Calculated properties

We ran r2SCAN+U on NaLi2CrF6 (R3, #146) and found that its mean spins with what they induce (Cr) is 3 μB. We ran r2SCAN on Sr2ScPd4Ga3 (P-4m2, #115) (remark: metallic, and in good metals electrons carry most of the heat) and found that its bulk over shear modulus is 3.80, its longitudinal sound speed is 3.95 km/s, its transverse sound speed is 1.74 km/s, its mean sound speed is 1.97 km/s, its Debye temperature is 214 K and its minimum lattice thermal conductivity is 0.55 W/(m K). We ran r2SCAN+rVV10 on Tl3Mn2USe6 (C2/m, #12) and found that its field gradient Vzz (Mn) is 0.29 ×10²¹ V/m², its field gradient's asymmetry (Mn) is 0.10, its quadrupole coupling size (Mn) is 2.35 MHz and its highest NQR line (Mn) is 0.703 MHz. When ordered Hf1.5Zr0.5Co (Fmm2, #42) is calculated with r2SCAN, the nearest neighbours (Hf–Co) is 2.68 Å and the nearest neighbours (Zr–Co) is 2.70 Å.